Simulation summary

With DFT-r2SCAN, we obtain for Zr2Ga(100) in I4/mcm, No. 140 (d_slab = 6.6 Å) (remark: doubtful: it includes the strain energy of another functional's geometry) a surface energy of 2.25 J/m². With DFT (LDA), we obtain for CaAl2Si2(11-20) in P-3m1, No. 164 (d_slab = 8.3 Å) (remark: doubtful: it includes the strain energy of another functional's geometry) a surface energy of 1.03 J/m².